Computed values

We ran LDA on the (110) surface of RuRhAlSi (F-43m) (4.2 Å film) (remark: doubtful) and found that its density of states within about 0.2 eV of the Fermi level is 0.749 states/eV per atom.

We ran TM on the (100) facet of tetragonal HfAuAg (P4/nmm, No. 129) (8.6 Å film) and found that its density of states within about 0.2 eV of the Fermi level is 0.672 states/eV per atom.

We ran HSE06 on a slab model of the (10-10) surface of CaHgSn (about 8 Å thick, with Cd for the outermost Hg) and found that its density of states within about 0.2 eV of the Fermi level is 0.509 states/eV per atom.

When the (100) surface of NbW2Mo3 (Cmmm) (9.0 Å film) is calculated with HSE06, the density of states within about 0.2 eV of the Fermi level is 0.533 states/eV per atom.

When a slab model of the (11-20) surface of LaY4Al2 (about 8 Å thick (on the ordered crystal's own axes), with Cd for the outermost Al) is calculated with HSE06, the density of states within about 0.2 eV of the Fermi level is 0.835 states/eV per atom.

We ran mBEEF on the (110) surface of Y2CuGa (Fm-3m) (12.3 Å film) (remark: doubtful) and found that its density of states within about 0.2 eV of the Fermi level is 0.566 states/eV per atom.

We ran r2SCAN on the (100) facet of orthorhombic Au3SbBi2 (Cmcm, No. 63) (20.4 Å film) and found that its density of states within about 0.2 eV of the Fermi level is 0.445 states/eV per atom.

When the (100) facet of tetragonal BaRh2Zn2 (I4/mmm, No. 139) (9.0 Å film) is calculated with HSE06, the density of states within about 0.2 eV of the Fermi level is 0.337 states/eV per atom.

We ran PBEsol on the (10-10) facet of hexagonal Zr2V3Ru (P6_3/mmc, No. 194) (9.0 Å film) and found that its density of states within about 0.2 eV of the Fermi level is 1.318 states/eV per atom.

When the (010) facet of monoclinic Ba4Sr2Ca3 (C2/m, No. 12) (7.0 Å film) is calculated with r2SCAN, the density of states within about 0.2 eV of the Fermi level is 1.754 states/eV per atom.

We ran BEEF-vdW on the (110) surface of Sc5As4Se (I4/m) (18.1 Å film) and found that its density of states within about 0.2 eV of the Fermi level is 0.258 states/eV per atom.

We ran HSE06 on the (110) facet of cubic ScZrRuFe (F-43m, No. 216) (8.9 Å film) and found that its density of states within about 0.2 eV of the Fermi level is 0.426 states/eV per atom, its spin polarisation near the Fermi level is -9.34 % and its largest spin moment on one atom is 2.750 μB.

We ran LDA on the (010) facet of monoclinic Ba3Ag2Sn2 (C2/m, No. 12) (9.9 Å film) and found that its density of states within about 0.2 eV of the Fermi level is 0.569 states/eV per atom.

When a slab model of the (101) surface of Rh5Zn (about 10 Å thick ({331} on the underlying cubic axes), with Co for the outermost Rh) is calculated with LDA, the density of states within about 0.2 eV of the Fermi level is 1.445 states/eV per atom, the spin polarisation near the Fermi level is -14.41 % and the largest spin moment on one atom is 1.848 μB.

We ran LDA on the (100) surface of TiMo6 (Fmmm) (6.3 Å film) (remark: doubtful) and found that its density of states within about 0.2 eV of the Fermi level is 1.220 states/eV per atom.

We ran PBEsol on the (010) facet of orthorhombic CrRh2 (Cmcm, No. 63) (20.5 Å film) and found that its density of states within about 0.2 eV of the Fermi level is 1.188 states/eV per atom.

We ran r2SCAN on the (10-10) surface of Zr3Pt2PdZn3 (P-62m) (6.2 Å film) and found that its density of states within about 0.2 eV of the Fermi level is 0.802 states/eV per atom.

We ran r2SCAN on PtCuAl (F-43m) and found that its density of states within about 0.2 eV of the Fermi level is 0.339 states/eV per atom and its mean Fermi velocity is 9.084 10⁵ m/s.

When a slab model of the (110) surface of Sc2ZnGa (about 9 Å thick) is calculated with HSE06, the density of states within about 0.2 eV of the Fermi level is 0.593 states/eV per atom.

We ran r2SCAN on the (110) facet of orthorhombic Ni5Ge (Cmme, No. 67) (4.0 Å film) and found that its density of states within about 0.2 eV of the Fermi level is 1.119 states/eV per atom, its spin polarisation near the Fermi level is -58.85 % and its largest spin moment on one atom is 0.829 μB.

We ran vdW-DF2 on the (001) surface of Ta5Ru6Cu (Immm) (13.1 Å film) (remark: doubtful) and found that its density of states within about 0.2 eV of the Fermi level is 0.665 states/eV per atom.

When the (010) facet of monoclinic Zr2NiCu (P2_1/m, No. 11) (6.2 Å film) is calculated with PBEsol, the density of states within about 0.2 eV of the Fermi level is 1.073 states/eV per atom.

We ran rev-vdW-DF2 on the (110) facet of monoclinic Hf3Se4 (C2/m, No. 12) (13.7 Å film) and found that its density of states within about 0.2 eV of the Fermi level is 0.537 states/eV per atom.

We ran PBEsol on the (100) facet of tetragonal V2RhGa (I4/mmm, No. 139) (6.2 Å film) and found that its density of states within about 0.2 eV of the Fermi level is 1.059 states/eV per atom.